Computed values

Within HSE06 on r²SCAN geometries, Au on Si's site at the 30° Shockley partial in silicon (space group Fd-3m) (Burgers vector 1/6⟨112⟩, line along ⟨110⟩, glide plane (111), core structure: glide set, with its core atoms paired along the line, one defect per 15.4 Å of line) (remark: the same calculation in r2SCAN missed its lab check; may be wrong, to judge by measurements) is found to have an Eb to the dislocation (Eb > 0 attractive), EF at midgap, q_core = -1, q_bulk = 0 of 1.52 eV.
An O atom (bonded to 2 Ga and 1 Zn at 1.80 to 2.10 Å) in amorphous phase of In-Ga-Zn-O with 1:3:2 cation stoichiometry (defect-free, quenched sample 4) was studied in r²SCAN with semicore states (remark: such values missed their lab check; a learned potential made the glass), where its C_Q(¹⁷O) equals 5.59 MHz.